Calculated properties

According to GAM, Sn substituting for Si in Fe5Si (P-3m1) (1 in 6) (remark: doubtful: it includes the strain energy of another functional's geometry) has a ΔE_sub of 2.29 eV. At the revTPSS level, W incorporated on the Cr sublattice (WCr) in hexagonal chromium dinitride (CrN₂) (P6₃/mmc, no. 194) (substitution level 1/18) (remark: doubtful: it includes the strain energy of another functional's geometry) shows a ΔE_sub of 0.70 eV. At the MACE-MPA-0 (machine-learned potential) level, H incorporated on the O sublattice (HO) in hexagonal zirconium monoxide (P6̄2m, no. 189) (substitution level 1/18) shows a ΔE_sub of 3.39 eV. At the DFT-HSE06 level, Ag incorporated on the Ge sublattice (AgGe) in scheelite-type zirconium germanate (substitution level 1/4) shows a ΔE_sub of 8.66 eV. According to DFT-PBEsol, Ge substituting for W in ZnWO4 (P2/c) (1 in 4) has a ΔE_sub of 6.34 eV. According to optB86b-vdW, Hg substituting for Al in Y3AlC (Pm-3m) (1 in 8) (remark: doubtful: it includes the strain energy of another functional's geometry) has a ΔE_sub of 0.14 eV. At the DFT-r2SCAN level, Au substituting for Ru in NbRu2Cu (P4/mmm) (1 in 16) shows a ΔE_sub of -0.15 eV. According to DFT-r2SCAN, Cr incorporated on the Si sublattice (CrSi) in wurtz-stannite Cu₂HgSiS₄ (substitution level 1/4) has a ΔE_sub of 0.35 eV. According to DFT-HSE06, Hg incorporated on the In sublattice (HgIn) in TiAl3-type Pd₃In (substitution level 1/8) has a ΔE_sub of 1.34 eV. According to DFT-HSE06, I substituting for S (site 1 of 3) in Pb5CdS3Se3 (Pmm2) (1 in 6) has a ΔE_sub of 0.87 eV. At the r2SCAN+D3(BJ) level, Bi incorporated on the S sublattice (BiS) (site 2 of 3) in monoclinic PdNb₂S₆ (C2/m, no. 12) (substitution level 1/18) shows a ΔE_sub of 2.10 eV. According to PET-OMat-S+D3(BJ) (machine-learned potential), Al substituting for In (site 4 of 4) in ScIn4N5 (Cm) (1 in 12) has a ΔE_sub of -2.67 eV. According to DFT-PBEsol, Zn incorporated on the Pt sublattice (ZnPt) in cubic RhPtSi (F4̄3m, no. 216) (substitution level 1/8) has a ΔE_sub of 1.00 eV. According to PET-OMat-S (machine-learned potential), Ca substituting for Sr in Sr2Pt3Ga4Sn (P-4m2) (1 in 8) has a ΔE_sub of 0.07 eV. According to DFT-PBEsol, Nb incorporated on the Sn sublattice (NbSn) in orthorhombic calcium orthostannate (Ca₂SnO₄) (Pbam, no. 55) (substitution level 1/4) has a ΔE_sub of -2.42 eV. According to SOGGA, Cl incorporated on the Se sublattice (ClSe) (next to 2 Sc and 4 Y) in tetragonal YScSe₂ (P4/mmm, no. 123) (substitution level 1/16) has a ΔE_sub of 1.04 eV.